| crystal | system | functional | remark | hole conductivity effective mass (directional harmonic mean) [m_0] |
|---|---|---|---|---|
| Pt1 Se2 | ultrathin sheet | GGA-PBEsol | doubtful | 6.022 |